Calculated properties

An In atom (bonded to 7 O; to 6 O without the defect; 1.92 Å from the defect) at an O vacancy with one H 6.8 Å away (charge +1; as H on metal; the missing O was bonded to 2 In, 1 Ga and 1 Zn; the metals nearest to the vacant site are Zn at 1.9 Å, In at 1.9 Å, Ga at 2.3 Å, In at 2.5 Å and In at 3.4 Å) in amorphous In-Ga-Zn oxide (In:Ga:Zn = 3:2:1) was studied in r2SCAN (remark: not checked against measurements; a learned potential made the glass; includes a lasting rearrangement of the glass; without the cell's charged background, about 0.2 eV higher per unit of positive charge; with the core hole its sign may differ), where its In 1s binding energy shift in the initial-state approximation, relative to the In mean in the pristine film equals -0.14 eV and its initial-state indium 1s core-electron binding energy minus that of the same atom without the defect equals 0.06 eV. Zr(OH)F$_{2}$-OZr(OH)$_{3}$ + F⁻ in water, first intermediate of Zr-O bond cleavage (cluster model of ZrO$_{2}$) (3 further explicit waters, etchant at 1 mol/L, a path on which the metal first binds the new group; at this point: with the bond whole and a new group other than water on the metal) was studied in ωB97M-V/SMD//B3LYP-D4, where its Wiberg bond index of the Zr–O bond to the leaving group equals 0.82, its partial charge on the central Zr from IAO population analysis equals 1.78 e and its charge of the departing O atom in the intrinsic atomic orbital basis equals -0.85 e. gaseous SiF4(py) (name: tetrafluoro(pyridine)silicon) was studied in G0W0@ωB97X-D3(BJ)//ωB97X-D3(BJ) (remark: not checked against measurements), where its ionisation energy of occupied level 24, counted from the highest, degenerate levels grouped equals 37.6 eV. SiH$_{2}$Cl$_{2}$* → SiH$_{2}$Cl* + Cl* on the Si-terminated NiSi$_{2}$(111) surface with 5.2 CH$_{2}$CHCH$_{2}$/nm² preadsorbed (simulation cell of 1.15 nm² in the surface plane) was studied in RPBE//rev-vdW-DF2 (remark: the layer has a lower arrangement that the search missed; the surface itself rearranges; the layer rearranges into a higher form than its reference, and a lower one may exist; the search may have missed a lower arrangement of the layer; the barrier may be too low, as DFT didn't follow the whole path), where its E$_{TS}$ − E(gas-phase reactant) equals 2.29 eV. Within HSE06, Al on Ge's site next to N on Ge's site in diamond-cubic Ge in Fd-3m (at the measured lattice, charge -2, Cs symmetry) (remark: the cell may be too small) is found to have a d(N–Al) at the defect (64-atom host supercell, 1 k-point) of 1.877 Å. Within r2SCAN on r2SCAN+rVV10 geometries, the reaction P-O + CH3OH → P-OCH3 + H-O of one molecule with one P-O bond in borophosphosilicate glass with three B and two P to 14 Si (modelled as Si28B6P4O75) (at one 1.56 Å bond picked for a low transition state, with the attacked P bonded to 4 O, and the leaving O to 1 P and 1 Si at an angle of 147° to the bond) (remark: not checked against measurements; the glass is a bond-switching model) is found to have an energy of the molecular precursor state relative to the gas-phase molecule plus the empty glass of -0.26 eV. CH$_{3}$CCHCCH$_{3}$ adsorbed on the (10-11) facet of Ni$_{2}$Al$_{3}$ with Al as the terminating layer was studied in rev-vdW-DF2, where its net QTAIM charge on the adsorbate equals -2.28 e, its adsorption-induced work function change at a coverage of one adsorbate per 1.21 nm² equals -0.21 eV and its upper end of the adsorbate's harmonic vibrational spectrum equals 2957 cm-1. Within RPBE//r2SCAN+rVV10, the reaction PH3(g) + CH3* → PH2* + CH4(g) (exchange with a surface group; the molecule's H atom bonds to the surface group's C atom, and the rest of the molecule stays on the surface) at a surface Ga atom on GaP(110) slab, otherwise clean (hydrogen attached to an adjacent phosphorus atom, in-plane cell area 1.25 nm²) (remark: not checked against measurements) is found to have an E(pre-reaction complex) − E(surface) − E(gas-phase reactant) of -0.25 eV, a ΔE$_{rxn}$ (separated reactants → separated products) of -0.65 eV, a ΔE (separated reactants → adsorbed products, before desorption) of -0.48 eV and an energy required to desorb the gaseous product of -0.17 eV. An O atom (neighbours Ga at 1.84 Å (which has 4 O), Ga at 1.84 Å (4 O), Zn at 1.99 Å (4 O)) in amorphous mixed oxide of indium, gallium and zinc in the atomic proportions 1:3:2 (quenched structure 8, no defects, broadening of 1 eV, energy axis shifted so the ZnO peak matches experiment) was studied in r2SCAN with half a core hole (remark: such values missed their lab check; a learned potential made the glass), where its X-ray absorption onset E$_{onset}$ at the O K edge (0.25 Mb criterion) equals 532.64 eV, its center of mass of the O K-edge XAS spectrum between 528 and 548 eV equals 539.28 eV, its energy of the 1st of 3 peaks in the oxygen K-edge X-ray absorption spectrum equals 535.1 eV, its O K-edge absorption peak energy (2nd of 3 peaks) equals 539.4 eV and its position of the 3rd of 3 oxygen K-edge X-ray absorption peaks equals 544.2 eV. Within B3LYP-D4/C-PCM, the second transition state in the aqueous cleavage of the Si-N bond of SiF3-N(CH3)SiH3 (a cluster model of SiCN) by F⁻ (3 further explicit waters, etchant at 1 mol/L, associative path; at this point: Si-O forms) is found to have a r(Si–N_leaving) of 1.758 Å, an absolute value of the imaginary frequency of 90 cm-1, a bond-forming Si–O distance of 2.608 Å and an angle of the bond being formed to the leaving-group bond of 81 deg. An O atom (of a hydroxyl; neighbours Ga at 1.87 Å (which has 4 O), Ga at 2.26 Å (5 O), In at 2.32 Å (6 O); H at 0.993 Å; 0.99 Å from the defect) at interstitial H (charge +1; as a hydroxyl; nearest metals Zn at 2.3 Å, Zn at 2.4 Å, Ga at 2.4 Å, Ga at 2.5 Å and In at 3.0 Å) in amorphous mixed oxide of indium, gallium and zinc in the atomic proportions 2:3:1 was studied in HSE06 ΔSCF on r2SCAN geometries (remark: a learned potential made the glass; without the cell's charged background, about 0.2 eV higher per unit of positive charge), where its O 1s core-level binding energy shift relative to the O average in the defect-free film equals 1.38 eV. the intermediate for aqueous cleavage of the V-O bond in the VO(OH)$_{2}$-OVO(OH)$_{2}$ cluster model of V$_{2}$O$_{5}$ by HF in the presence of H$_{3}$O⁺ (3 further explicit waters, etchant at 1 mol/L, its parts already together, a path on which the metal first binds the new group; at this point: with the bond whole and a new group other than water on the metal) was studied in B3LYP-D4/C-PCM, where its d(V–O) for the bond to the leaving group equals 1.803 Å, its length of the new V-F bond equals 1.781 Å and its entering group–reaction centre–leaving group bond angle equals 110 deg. An O atom (bonded to 1 In, 1 Ga and 1 Zn; 3.40 Å from the defect) at two interstitial H from a split H2 (charge 0; as one H on metal and a hydroxyl; the metals nearest to either H are In at 1.7 Å, Zn at 2.4 Å, Zn at 2.4 Å, In at 2.8 Å and Zn at 3.4 Å) in low-density a-InGaZnO$_{4}$ (ρ = 4.75 g/cm³) was studied in r2SCAN (remark: not checked against measurements; a learned potential made the glass; the structure isn't a minimum in HSE06; with the core hole its sign may differ), where its O 1s binding energy shift in the initial-state approximation, relative to the O mean in the pristine film equals -0.58 eV and its initial-state oxygen 1s core-electron binding energy minus that of the same atom without the defect equals -0.20 eV. Within r2SCAN+rVV10, a 4-atom Zn cluster on bare RuAl(110) (lowest form found, unreacted with the surface) (remark: this method missed its lab check; a larger cell may hold a lower, longer shape; the program warned about an electronic state; the slab's magnetism may be an artefact) is found to have a binding energy per atom relative to isolated adatoms (positive = bound) of 0.12 eV, an energy cost of splitting off one atom as an isolated adatom of -0.11 eV, an energy per metal atom referenced to the bulk phase of the metal of -0.42 eV, a binding energy per atom relative to free atoms (positive = bound) of 2.11 eV and an E_2 + E_2 − E$_{N}$ (adsorbed clusters, N the total number of atoms) of -0.05 eV. Al on Si's site next to Sn on Si's site in α-quartz SiO2 in P3221 (charge 0, spin 1/2, about C1 symmetry, nucleus: O with 1 Si at 1.61 Å and 1 Al at 1.71 Å, 2.52 Å from the atom with the most spin) was studied in r2SCAN on HSE06 geometries (remark: HSE06, which gave the structure, may spread the hole too far), where its oxygen-17 quadrupole coupling constant (QCC) equals 3.44 MHz and its Voronoi atomic spin population ρ equals 0.218 electrons. A C atom (in C2H5; bonded to 3 H and C; one of 2 alike) of reacted GaEt3 (split into C2H5Ga (on Pt) and 2 × C2H5 (on Pt)) on bare (111)-oriented platinum surface (adsorbed at an areal density of 0.94/nm²) was studied in PBEsol ΔSCF on r2SCAN+rVV10 geometries (remark: not checked against measurements; other products may be lower), where its ΔBE (C 1s, adsorbate-free surface WF added) vs. C bonded to 3 H and C in TEGa gas equals -0.85 eV. the reaction CH3CH(CH3)OH* → CH3C(CH3)OH* + H* on Ru(0001) precovered with 1.3 hfac per nm² (1.59 nm² cell, hfac: hexafluoroacetylacetonate) was studied in r2SCAN+rVV10//rev-vdW-DF2 (remark: the same calculation in rev-vdW-DF2 missed its lab check on clean surfaces' barriers; any barrier to entering the layer is left out), where its E$_{TS}$ − E(gas-phase reactant) equals -0.70 eV. Within r2SCAN+rVV10, the band of the bend of OH bonded to Hf (one mode per cell) at the reacting site before the step O-H* + O-MoO2Cl* → (O)2MoO2* + HCl (earlier: MoO2Cl2 binds at O-H and loses Cl as HCl) on hydroxylated m-HfO$_{2}$(-111) (2.3 terminal OH and 2.3 μ-OH per nm²) (lateral cell size 1.3 nm²) (remark: not checked against measurements; other bonds also changed, which the equation doesn't show) is found to have a surface-normal component of the infrared intensity per cell of 19 km/mol. Within RPBE//rev-vdW-DF2, the reaction Cu(hfac)(cod)* + H* → Cu(cod)* + Hhfac* on Al/Cu-terminated η2-CuAl(001) (axes b < c < a) (Hhfac: hexafluoroacetylacetone (enol), cod: 1,5-cyclooctadiene, hfac: hexafluoroacetylacetonate) (remark: an adsorbed state has a lower form, perhaps behind a barrier; a lower path, on which other bonds change too, may exist; the path's real top is probably higher; probably too high; only an estimate, as no saddle converged) is found to have an activation energy E$_{a}$ (reference: reactants adsorbed separately) of 1.32 eV. The band of the As-H stretch of AsH2 bonded to Si (the lower in wavenumber of 2 such; one mode per cell) at the reacting site after the step AsH3(g) → AsH2* + H* (at the two atoms of one dimer (bare Si and bare Sn)) on clean Si(001)-(2×1) surface (lateral cell size 2.4 nm²) was studied in PBEsol (remark: the product may have lower forms), where its average interatomic distance in the bonds that stretch equals 1.549 Å. the aqueous cleavage of the Si-O bond of Si(OSiH3)2(OH)-OSiH3 (a cluster model of SiO2) by H3PO4 with H3O⁺ (3 further explicit waters, etchant at 1 mol/L, its parts already together, associative path) was studied in r2SCAN-D4/SMD//B3LYP-D4 (remark: this method missed its lab check), where its ΔG$_{RC}$ relative to isolated reactants (T = 25 °C) equals 30.8 kJ mol⁻¹, its Gibbs free energy change at 25 °C from the separated reactants to transition state 1 (Si-O bond-forming step) equals 63.5 kJ mol⁻¹, its ΔG(INT1, adduct) at 25 °C relative to separated reactants equals 54.6 kJ mol⁻¹, its Gibbs free energy of the second transition state (H transfer) relative to the separated reactants at 25 °C equals 73.8 kJ mol⁻¹, its Gibbs free energy of the second intermediate (adduct) relative to the separated reactants at 25 °C equals 74.0 kJ mol⁻¹ and its Int3 adduct free energy vs. free reactants (25 °C) equals 73.5 kJ mol⁻¹. Within rev-vdW-DF2, an ordered monolayer of the alcohol C10H5F17O (R-OH → RO* + H*, R = 1H,1H,2H,2H-perfluorodecyl, H* on a surface anion) on unmodified ZrO$_{2}$(001) in the monoclinic phase (packing density 3.73 molecules/nm², 1 per supercell) (remark: this kind of calculation missed its lab check; such tilts were far too large) is found to have a chain tilt with respect to the substrate normal of 20 deg. Within rev-vdW-DF2, SiCl$_{4}$ adsorbed on the Cp-precovered, Co/Si-terminated CoSi(100) surface (1.9 Cp/nm²) (simulation cell of 1.56 nm² in the surface plane) (remark: this method missed its lab check on clean surfaces; the clean surface's cell may differ in width) is found to have a shift in adsorption energy vs. the clean surface (positive if weaker) of -0.06 eV. the entrance complex for the Ga(CH$_{2}$)(CH$_{3}$)$_{2}$ + NH$_{3}$ abstraction channel of the gas-phase Ga(CH$_{3}$)$_{3}$ + NH$_{2}$ reaction (doublet state) was studied in ωB97X-D3(BJ), where its ΔS with respect to the free reactants at 298 K and 1 bar equals -120.9 J/(mol K), its internuclear distance R(Ga–N) of the additional bond between the two reactant fragments equals 1.84 Å, its Ga-N Mayer bond order (extra bond between the reactants) equals 1.12, its Hirshfeld fragment charge (first reactant) equals 0.20 e and its fragment spin population of reactant 1 equals 0.93.